Calculated properties

DFT-r2SCAN run on Ho6ReO12 (P21/c) finished: formation enthalpy = -3.5 eV/atom